r2SCAN+rVV10 gives the reaction HfI4 → HfI3* + I* (with one of the surface's OH pulled off it and onto the Hf in the product's settled form) on model native oxide of Cu: Cu₂O(100), bridging OH coverage 5.6 per nm² (cell footprint 1.43 nm²) (remark: the saddle covers only part of the step) a Hf–O separation at the saddle point for the bond that forms of 2.03 Å, an I–Cu separation at the saddle point for the bond that forms of 2.86 Å, a dTS(Hf–I) of the bond cleaved in the reaction of 2.91 Å, a TS imaginary frequency (lower bound) of 32 cm^-1 and a zero-point energy of the transition state less that of the separated reactants of -0.01 eV.
r2SCAN+rVV10 gives the reaction O-SiMe3* + Hf(NEtMe)4 → O-Hf(NEtMe)3* + SiMe3(NEtMe) (inhibitor's displacement; following O-H* + SiMe3(NMe2) → O-SiMe3* + HNMe2; the grafted Si is bonded to one O of the surface) on α-cristobalite SiO₂(101) surface with a single-silanol density of 4.9 nm⁻² (cell cross-section 1.63 nm² parallel to the surface) a TS distance between the Hf and O atoms that become bonded of 2.45 Å, a TS distance between the Si and N atoms that become bonded of 1.98 Å, a TS bond length of the Si–O bond that is cleaved of 2.10 Å, a TS bond length of the Hf–N bond that is cleaved of 2.28 Å and a lower bound on ν_imag at the transition state of 114 cm^-1.